First-principles data

Q: What does PBEsol ΔSCF on r²SCAN+rVV10 geometries give for an S atom (in C2H5S; bonded to C, and to Al of the surface; accepting an H bond from O) of reacted EtSH (split into C2H5S (on Al) and H (on O)) on bare α-Al2O3(1-102) (coverage 0.82 per nm²) (remark: not checked against measurements; other products may be lower)?
A: The ΔBE(S 2p3/2) vs. S bonded to H and C in EtSH(g) is -2.41 eV.

Q: What does RPBE ΔSCF on r²SCAN+rVV10 geometries give for an S atom (bonded to H and C, and to 2 Co of the surface) of intact adsorbed BuSH on pristine cobalt (0001) substrate (θ = 1.19 nm⁻²) (remark: not checked against measurements; at best metastable, as a reacted form is lower)?
A: The core-level S 2p3/2 binding-energy shift (relative to S bonded to H and C in gaseous BuSH, after adding the adsorbate-free surface's work function) is -0.45 eV.

Q: What does HSE06 ΔSCF on r²SCAN+rVV10 geometries give for an S atom (in CH3O3S; bonded to 3 O and C) of the adsorbed product of the step OH* + MeSO3H → O3SMe* + H2O on TiO<sub>2</sub>(001) (anatase, hydroxylated, terminal OH at 4.7 nm⁻²) (θ = 0.78 nm⁻²) (remark: not checked against measurements; the real surface's full reconstruction is left out; the product may have lower forms)?
A: The S 2p3/2 binding energy shift with respect to S bound to 3 O and one C in gaseous methanesulfonic acid is -0.70 eV.

Q: What does PBEsol ΔSCF on r²SCAN+rVV10 geometries give for an S atom (bonded to 4 Mo of the surface) of reacted SF4 (split into S (on Mo) and 4 × F (on Mo)) on pristine molybdenum (110) substrate (θ = 0.89 nm⁻²) (remark: not checked against measurements; other products may be lower)?
A: The work-function-corrected S 2p3/2 binding energy shift vs. S with 4 bonded F neighbours in SF<sub>4</sub> vapour (Φ of the adsorbate-free surface added) is -10.53 eV.

Q: What does HSE06 ΔSCF on r²SCAN+rVV10 geometries give for an S atom (bonded to H and C, and to Ga of the surface; donating an H bond to O) of intact adsorbed EtSH on bare β-Ga2O3(010) (coverage 0.73 per nm²) (remark: not checked against measurements; the surface is metastable, as it has a lower form; at best metastable, as a reacted form is lower)?
A: The ΔBE(S 2p3/2) vs. S bonded to H and C in EtSH(g) is 0.55 eV.

Task: estimate the RPBE ΔSCF on r²SCAN+rVV10 geometries result for an S atom (bonded to C, and to Ru of the surface) of intact adsorbed COS on pristine ruthenium (0001) substrate (θ = 0.99 nm⁻²) (remark: not checked against measurements; at best metastable, as a reacted form is lower).
Answer: S 2p3/2 binding energy shift relative to S bonded to C in gas-phase COS (work function of the adsorbate-free surface added) -2.17 eV

Q: What does HSE06 ΔSCF on r²SCAN+rVV10 geometries give for an S atom (in HMnS; bonded to H and Mn; accepting an H bond from O) of the adsorbed product of the step O-Mn(EtCp)* + H2S → O-Mn(SH)* + EtCpH (earlier: Mn(EtCp)2 binds at O-H and loses EtCp as EtCpH) on α-cristobalite SiO2(101) with 4.9 single silanols per nm² (coverage 0.61 per nm²) (remark: not checked against measurements; the product may have lower forms)?
A: The XPS chemical shift of S 2p3/2 vs. S bonded to 2 H in H<sub>2</sub>S(g) is -2.83 eV.

Q: What does PBEsol ΔSCF on r²SCAN+rVV10 geometries give for an S atom (in C2H5S; bonded to C, and to 4 Ti of the surface) of reacted EtSH (split into C2H5S (on Ti) and H (on Ti)) on pristine titanium (0001) substrate (θ = 0.84 nm⁻²) (remark: not checked against measurements; other products may be lower)?
A: The core-level S 2p3/2 binding-energy shift (relative to S bonded to H and C in gaseous EtSH, after adding the adsorbate-free surface's work function) is -1.92 eV.

Task: estimate the HSE06 ΔSCF on r²SCAN+rVV10 geometries result for an S atom (in O2S; bonded to 2 O) of reacted SO2 (inserted into a surface Si-Si bond) on Si(100)(2×1) with 0.5 ML OH and 0.5 ML H paired on each dimer, with OH confined to one side of the row (θ = 0.85 nm⁻²) (remark: not checked against measurements; the surface is metastable, as it has a lower form; other products may be lower; less sure, as electrons probably drifted into a level that the hole pulls down).
Answer: XPS chemical shift of S 2p3/2 vs. S bonded to 2 O in SO<sub>2</sub>(g) -5.46 eV